First-principles data

When K15MgIn15SnO32 in Cm is calculated with HSE06, the computed band gap with spin-orbit coupling is 3.07 eV.
We ran HSE06 on Ba24Ir(BO3)8P7 in P-3m1, #164 and found that its computed band gap with spin-orbit coupling is 1.85 eV.
We ran HSE06 on Ba8Ag2SnTe5 in I4/mmm and found that its computed band gap with spin-orbit coupling is 0.09 eV.
When Nb7ReB8O32 in I-42m, #121 is calculated with r2SCANh, the computed band gap with spin-orbit coupling is 1.70 eV, the density is 5.64 g/cm³ and the energy above competing phases is 35 meV/atom.
We ran r2SCANh on AgBi23Al8O48 in Pm, #6 and found that its computed band gap with spin-orbit coupling is 1.55 eV and its density is 8.12 g/cm³.
When Ba6PdTi23O54 in Pm, #6 is calculated with HSE06, the computed band gap with spin-orbit coupling is 3.23 eV.
When K7NaSn8O12 in R32 is calculated with HSE06, the computed band gap with spin-orbit coupling is 1.71 eV, the density is 4.03 g/cm³ and the energy above competing phases is 26 meV/atom.
When Tl9GaTi3O12 in P1, #1 is calculated with HSE06, the computed band gap with spin-orbit coupling is 2.28 eV.
We ran HSE06 on In8Ga7Al16RhO48 in P2, #3 and found that its computed band gap with spin-orbit coupling is 3.03 eV, its density is 4.86 g/cm³ and its energy above competing phases is 115 meV/atom.
We ran HSEsol on Ba12Zn11PdZr2S28 in Fmm2, #42 and found that its computed band gap with spin-orbit coupling is 1.59 eV and its energy above competing phases is 25 meV/atom.
We ran HSE06 on Cr22VReO72 in Pm, #6 and found that its computed band gap with spin-orbit coupling is 2.01 eV.
When Cu16SnSi7O24 in P1, #1 is calculated with B3LYP, the computed band gap with spin-orbit coupling is 2.48 eV, the density is 4.31 g/cm³ and the energy above competing phases is 140 meV/atom.
When Ba12Lu22AgInO48 in P1, #1 is calculated with HSE06, the computed band gap with spin-orbit coupling is 1.57 eV.
When Y15AgTi15MoO56 in R-3m, #166 is calculated with HSE06, the computed band gap with spin-orbit coupling is 2.35 eV.
When Li18Cd11Sn9SbHS39 in P1, #1 is calculated with HSE06, the computed band gap with spin-orbit coupling is 2.76 eV.
When NaLi2Mg6Ga3Te12 in I-42m is calculated with HSE06, the computed band gap with spin-orbit coupling is 2.46 eV.
When Rb3Ta3W13S32 in P-6 is calculated with HSE06, the computed band gap with spin-orbit coupling is 1.93 eV.
We ran r2SCANh on Sr8Bi8O19 in P2_1/m, #11 and found that its computed band gap with spin-orbit coupling is 1.89 eV, its density is 6.53 g/cm³ and its energy above competing phases is 15 meV/atom.
We ran r2SCANh on Mg3Zn12GeSe16 in I-43m, #217 and found that its computed band gap with spin-orbit coupling is 1.55 eV, its density is 4.76 g/cm³ and its energy above competing phases is 53 meV/atom.
When SrLa11Mo11TcN36 in P1, #1 is calculated with HSEsol, the computed band gap with spin-orbit coupling is 2.71 eV, the density is 5.72 g/cm³ and the energy above competing phases is 66 meV/atom.
When AgMg23W7TcO48 in P1, #1 is calculated with r2SCANh, the computed band gap with spin-orbit coupling is 1.63 eV and the energy above competing phases is 80 meV/atom.
We ran HSE06 on Ga23Si2As12P11 in Cm, #8 and found that its computed band gap with spin-orbit coupling is 1.40 eV, its density is 4.64 g/cm³ and its energy above competing phases is 26 meV/atom.
When Ca15Sn16RuO48 in R3 is calculated with B3LYP, the computed band gap with spin-orbit coupling is 2.11 eV, the density is 5.09 g/cm³ and the energy above competing phases is 27 meV/atom.
When Cs5LaBi4Te10 in Cmcm is calculated with HSE06, the computed band gap with spin-orbit coupling is 1.09 eV.